DFT results

Compound & Space group & System & experiment & Theory & Remark & Surface energy per unit area [J/m2] \\
\hline
monoclinic Ag3 F8(110) surface & P2$_1$/c & - & - & r²SCAN & perhaps lowered by a distortion & 0.3 \\
LiGeTe2 & R-3m & (10-14) surface & - & r2SCAN+rVV10 & - & 0.3 \\
monoclinic Al1 B23 Si5(100) surface & Cm & - & - & r2SCAN+rVV10 & may be polar & 2.0 \\
tetragonal Fe8 Nb1 Sc1 Zr2(103) surface & P-4m2 & - & - & r2SCAN+rVV10 & - & 2.7 \\
orthorhombic B3 Co1 Nb2 W1(113) surface & Cmcm & - & - & r²SCAN & - & 3.3 \\
cubic B1 Co7(111) surface & Im-3m & - & - & r²SCAN & perhaps lowered by a distortion & 2.1 \\
tetragonal Cu1 Fe1 Pt2(110) surface & I4/mmm & - & - & r²SCAN & - & 2.3 \\
tetragonal Cs4 Sn1 Te4(110) surface & I-42m & - & - & r2SCAN+rVV10 & - & 0.1 \\
tetragonal Al1 Co6 Si1(112) surface & P4/mmm & - & - & r²SCAN & - & 2.1 \\
Cs2NiAs2 & Pmma & (011) surface, no spin & - & r²SCAN & - & 0.2 \\
tetragonal scandium phosphate(001) surface & I4$_1$/a & - & - & r²SCAN & - & 0.7 \\
tetragonal Co2 Nb1 Sn1(301) surface & I4/mmm & - & - & PBEsol & - & 1.9 \\
hexagonal Mn3 Pd1(20-21) surface & P6$_3$/mmc & - & - & r²SCAN & - & 1.5 \\
rhombohedral molybdenum(III) oxide(0001) surface & R-3c & - & - & r²SCAN & - & 3.3 \\
monoclinic Al2 Ge1 O5(10-1) surface & C2/c & - & - & r²SCAN & - & 1.5 \\
orthorhombic B2 Be15 C6 Si1(100) surface & Imm2 & - & - & r²SCAN & - & 2.0 \\
hexagonal Ba3 O21 Ta2 Ti6(10-11) surface & P6$_3$/mcm & - & - & r²SCAN & - & 0.9 \\
orthorhombic B1 Co1 Mn1(013) surface & Pnma & - & - & r²SCAN & - & 2.7 \\
Y3VAl12C12 & P-3m1 & (0001) surface & - & r²SCAN & - & 2.3 \\
FeBrCl2 & C2/c & (10-1) surface & - & r2SCAN+U+rVV10 & - & 0.2 \\
cubic Al2 Li1 Mn1(210) surface & Fm-3m & - & - & r²SCAN & - & 1.4 \\
aragonite calcium carbonate(112) surface & Pnma & - & CaCO3 (R-3c): surface energy 0.23 J/m² (single crystal, 298 K) & r²SCAN & - & 0.6 \\
rhombohedral Co3 Si5(10-14) surface & R-3m & ISPIN = 1 & - & r²SCAN & - & 1.6 \\
YBiO4 & P2/c & (11-1) surface & - & r²SCAN & - & 0.9 \\